DFT results

When the (100) surface of HfO2 (Pca21) (5.3 Å film) is calculated with PBE, the average nearest-neighbour interatomic distance is 1.992 Å, the film thickness (nucleus to nucleus) is 4.536 Å and the separation of the closest pair of atoms is 1.975 Å. When a sheet of Ge4I5Br3 is calculated with PBEsol, the average nearest-neighbour interatomic distance is 2.860 Å, the separation of the outermost nuclei along the surface normal is 3.589 Å, the cell parameter a is 8.231 Å, the lattice parameter b is 14.22 Å, the average distance from I to its 3 nearest neighbors is 2.974 Å and the average distance from Br to its 3 nearest neighbors is 2.806 Å. When a (112̄0)-oriented surface of MgCd₂S₂Se (P3m1) (8.4 Å thick film) is calculated with PBE, the average nearest-neighbour interatomic distance is 2.486 Å, the film thickness (nucleus to nucleus) is 6.753 Å and the separation of the closest pair of atoms is 2.390 Å. We ran PBE+D3(BJ) on a nanosheet of In₃GaS₄ (Cm) (2 monolayers) and found that its average nearest-neighbour interatomic distance is 2.459 Å, its separation of the outermost nuclei along the surface normal is 13.16 Å and its average interlayer spacing is 7.988 Å. When a (100)-oriented surface of ZrTiSi₂ (Pmn2₁) (7.5 Å thick film) is calculated with PBE, the average nearest-neighbour interatomic distance is 2.505 Å, the film thickness (nucleus to nucleus) is 5.752 Å and the separation of the closest pair of atoms is 2.386 Å. When a (110)-oriented surface of Hf₂VRh (P4/mmm) (4.5 Å thick film) is calculated with PBEsol, the average nearest-neighbour interatomic distance is 2.573 Å, the film thickness (nucleus to nucleus) is 2.421 Å and the separation of the closest pair of atoms is 2.553 Å. We ran LDA on the (010) surface of HfZrO4 (Pc) (5.0 Å film) and found that its average nearest-neighbour interatomic distance is 1.990 Å, its film thickness (nucleus to nucleus) is 4.148 Å and its separation of the closest pair of atoms is 1.941 Å. We ran PBE+D3(BJ) on a nanosheet of Bi₂SbAsSeTe₅ (Pm) (2 monolayers) and found that its average nearest-neighbour interatomic distance is 2.948 Å, its separation of the outermost nuclei along the surface normal is 17.34 Å and its average interlayer spacing is 9.907 Å. When a (100)-oriented film of SnSb (t ≈ 15 Å, outermost Sn atoms replaced with Pb) is calculated with PBEsol, the average nearest-neighbour interatomic distance is 3.021 Å, the separation of the outermost nuclei along the surface normal is 11.98 Å and the shortest interatomic distance between a substituted site and the remainder of the film is 3.087 Å. When a (112̄0)-oriented surface of In₂NP (P3m1) (5.8 Å thick film) is calculated with PBE, the average nearest-neighbour interatomic distance is 2.236 Å, the film thickness (nucleus to nucleus) is 4.719 Å and the separation of the closest pair of atoms is 2.088 Å. We ran PBEsol on a (001)-oriented surface of GaAl₂ (C2/c) (4.6 Å thick film) and found that its average nearest-neighbour interatomic distance is 2.848 Å, its film thickness (nucleus to nucleus) is 2.488 Å and its separation of the closest pair of atoms is 2.832 Å. When a nanosheet of In₂TeSe (R3m) (3 monolayers) is calculated with PBE+D3(BJ), the average nearest-neighbour interatomic distance is 2.755 Å, the separation of the outermost nuclei along the surface normal is 22.44 Å and the average interlayer spacing is 8.479 Å. We ran PBEsol on a (110)-oriented film of Zr₂PdZn (t ≈ 10 Å, outermost Pd atoms replaced with Au) and found that its average nearest-neighbour interatomic distance is 2.828 Å, its separation of the outermost nuclei along the surface normal is 7.854 Å and its shortest interatomic distance between a substituted site and the remainder of the film is 2.864 Å. We ran PBEsol on the (110) surface of RuFe2Ni (P4/mmm) (6.3 Å film) and found that its average nearest-neighbour interatomic distance is 2.430 Å, its film thickness (nucleus to nucleus) is 4.327 Å and its separation of the closest pair of atoms is 2.376 Å. When the (001) surface of rock-salt BaSe (Fm-3m) (16.4 Å film) is calculated with PBEsol, the average nearest-neighbour interatomic distance is 3.244 Å, the film thickness (nucleus to nucleus) is 13.09 Å and the separation of the closest pair of atoms is 3.215 Å. When the (10-10) surface of TiNbRu4Al2 (R-3m) (5.0 Å film) is calculated with PBEsol, the average nearest-neighbour interatomic distance is 2.479 Å, the film thickness (nucleus to nucleus) is 3.672 Å and the separation of the closest pair of atoms is 2.368 Å. When a (001)-oriented surface of rutile (TiO₂) (4.4 Å thick film) is calculated with PBEsol, the average nearest-neighbour interatomic distance is 1.867 Å, the film thickness (nucleus to nucleus) is 2.863 Å and the separation of the closest pair of atoms is 1.851 Å. We ran r2SCAN+D3(BJ) on a nanosheet of 3R-WS₂ (R3m) (3 monolayers) and found that its average nearest-neighbour interatomic distance is 2.406 Å, its separation of the outermost nuclei along the surface normal is 15.55 Å and its average interlayer spacing is 6.211 Å. When a (100)-oriented surface of GeSi₂C₂Sn (Imm2) (7.8 Å thick film) is calculated with PBEsol, the average nearest-neighbour interatomic distance is 2.009 Å, the film thickness (nucleus to nucleus) is 6.656 Å and the separation of the closest pair of atoms is 1.773 Å. When a (111)-oriented film of Ru (t ≈ 11 Å, outermost Ru atoms replaced with Ir) is calculated with PBEsol, the average nearest-neighbour interatomic distance is 2.646 Å, the separation of the outermost nuclei along the surface normal is 8.643 Å and the shortest interatomic distance between a substituted site and the remainder of the film is 2.641 Å. When a (100)-oriented surface of PtNiGeSi (Pmn2₁) (5.2 Å thick film) is calculated with PBEsol, the average nearest-neighbour interatomic distance is 2.319 Å, the film thickness (nucleus to nucleus) is 3.559 Å and the separation of the closest pair of atoms is 2.231 Å. When the (11-20) surface of wurtzite CdO (P63mc) (7.3 Å film) is calculated with PBEsol, the average nearest-neighbour interatomic distance is 2.136 Å, the film thickness (nucleus to nucleus) is 5.557 Å and the separation of the closest pair of atoms is 2.107 Å. When a (112̄0)-oriented surface of In₃GaN₄ (R3m) (5.2 Å thick film) is calculated with PBEsol, the average nearest-neighbour interatomic distance is 2.009 Å, the film thickness (nucleus to nucleus) is 3.690 Å and the separation of the closest pair of atoms is 1.848 Å. We ran PBEsol on a (010)-oriented surface of SnGe₂Te₃ (Cm) (6.4 Å thick film) and found that its average nearest-neighbour interatomic distance is 2.722 Å, its film thickness (nucleus to nucleus) is 4.452 Å and its separation of the closest pair of atoms is 2.564 Å. When a (112̄0)-oriented surface of InGaNSb (R3m) (3.9 Å thick film) is calculated with PBEsol, the average nearest-neighbour interatomic distance is 2.094 Å, the film thickness (nucleus to nucleus) is 3.159 Å and the separation of the closest pair of atoms is 1.851 Å. We ran PBEsol on a (001)-oriented surface of MoPt₂ (Immm) (4.1 Å thick film) and found that its average nearest-neighbour interatomic distance is 2.712 Å, its film thickness (nucleus to nucleus) is 2.696 Å and its separation of the closest pair of atoms is 2.696 Å. We ran PBEsol on a (101̄0)-oriented surface of CrMnTe₂ (P3̄m1) (14.2 Å thick film) and found that its average nearest-neighbour interatomic distance is 2.747 Å, its film thickness (nucleus to nucleus) is 13.05 Å and its separation of the closest pair of atoms is 2.724 Å. We ran rev-vdW-DF2 on a nanosheet of PbV₂O₆ (C2/m) (2 monolayers) and found that its average nearest-neighbour interatomic distance is 1.797 Å, its separation of the outermost nuclei along the surface normal is 17.96 Å and its average interlayer spacing is 8.943 Å. When a (010)-oriented surface of HfMoP₂ (Imm2) (3.4 Å thick film) is calculated with PBE, the average nearest-neighbour interatomic distance is 2.437 Å, the film thickness (nucleus to nucleus) is 4.826 Å and the separation of the closest pair of atoms is 2.408 Å. We ran PBEsol on the (110) surface of KNaSe (F-43m) (7.7 Å film) and found that its average nearest-neighbour interatomic distance is 3.024 Å, its film thickness (nucleus to nucleus) is 5.588 Å and its separation of the closest pair of atoms is 2.924 Å. We ran PBEsol on a (101̄0)-oriented film of GaSb (t ≈ 8 Å, outermost Sb atoms replaced with As) and found that its average nearest-neighbour interatomic distance is 2.488 Å, its separation of the outermost nuclei along the surface normal is 5.048 Å and its shortest interatomic distance between a substituted site and the remainder of the film is 2.386 Å. We ran PBEsol on a (101)-oriented surface of MoCo (P4/mmm) (17.0 Å thick film) and found that its average nearest-neighbour interatomic distance is 2.544 Å, its film thickness (nucleus to nucleus) is 14.75 Å and its separation of the closest pair of atoms is 2.487 Å.